Simulation summary

PBEsol+D3 predicts that ZnSnO3 (space group R32) has a formation energy from the elements of -1.8 eV atom⁻¹.
AM05 gives rhombohedral Pb7S4Se3 (space group R-3m) (R-3m chemical order, 43% hetero-pairs) a formation energy from the elements of -0.5 eV atom⁻¹.